With MACE-MPA-0 (machine-learned potential), we obtain for the Ni2Zr2Sc(1 0 0) surface in P4/mbm (7.3 Å thick film) a surface energy of 1.51 J/m².